DFT results

We ran r2SCAN on W$_9$CsN$_{12}$ (space group #189) and found that its density is 11.31 g cm⁻³, its E$_{compound}$ − E$_{competing}$ phases is 134 meV/atom, its cohesive energy is 6.32 eV/atom and its electronic DOS g(E$_F$) is 0.13 per eV per atom.

We ran r²SCAN+rVV10 on La$_3$NTe (space group #62) and found that its density is 6.98 g cm⁻³, its E$_{compound}$ − E$_{competing}$ phases is 88 meV/atom, its cohesive energy is 5.31 eV/atom and its electronic DOS g(E$_F$) is 0.84 per eV per atom.

When FeAlN (space group P4/nmm) is calculated with r2SCAN, the density is 5.35 g cm⁻³, the E$_{compound}$ − E$_{competing}$ phases is 437 meV/atom, the cohesive energy is 5.00 eV/atom and the electronic DOS g(E$_F$) is 0.27 per eV per atom.

When Pt$_3$Mg (space group #166) is calculated with r²SCAN+rVV10, the density is 14.76 g cm⁻³, the E$_{compound}$ − E$_{competing}$ phases is 221 meV/atom, the cohesive energy is 5.43 eV/atom and the electronic DOS g(E$_F$) is 0.54 per eV per atom.

When PdIn$_7$V$_7$O$_{32}$S (space group #1) is calculated with r²SCANh, the density is 4.68 g cm⁻³ and the E$_{compound}$ − E$_{competing}$ phases is 32 meV/atom.

We ran r²SCAN+rVV10 on Re$_2$WI$_9$ (space group #11) and found that its density is 6.51 g cm⁻³, its E$_{compound}$ − E$_{competing}$ phases is 16 meV/atom and its cohesive energy is 3.21 eV/atom.

When FeCo$_2$N$_3$ (space group #44) is calculated with r2SCAN, the density is 6.33 g cm⁻³, the E$_{compound}$ − E$_{competing}$ phases is 128 meV/atom, the cohesive energy is 4.70 eV/atom and the electronic DOS g(E$_F$) is 0.43 per eV per atom.

We ran r²SCAN0 on LiSr$_{15}$O$_{32}$ (space group #5) and found that its density is 4.65 g cm⁻³ and its E$_{compound}$ − E$_{competing}$ phases is 30 meV/atom.

When rhombohedral tetraaluminium tricarbide is calculated with r2SCAN, the density is 2.98 g cm⁻³, the E$_{compound}$ − E$_{competing}$ phases is -220 meV/atom and the cohesive energy is 5.54 eV/atom. When Al4C3 (R-3m) is measured, the density is 2.95 g/cm³ (hexagonal, 298 K).

We ran r²SCAN+rVV10 on AlIn$_7$As$_8$ (space group #216) and found that its density is 5.42 g cm⁻³, its E$_{compound}$ − E$_{competing}$ phases is 8 meV/atom and its cohesive energy is 3.31 eV/atom.

We ran r²SCAN+rVV10 on BaIr4Al5 (space group P4/nmm) and found that its density is 9.19 g cm⁻³, its E$_{compound}$ − E$_{competing}$ phases is 97 meV/atom, its cohesive energy is 5.91 eV/atom and its electronic DOS g(E$_F$) is 0.28 per eV per atom.

We ran r2SCAN on Hf$_3$C$_2$ (space group #70) and found that its density is 12.45 g cm⁻³, its E$_{compound}$ − E$_{competing}$ phases is -13 meV/atom, its cohesive energy is 7.79 eV/atom and its electronic DOS g(E$_F$) is 0.27 per eV per atom.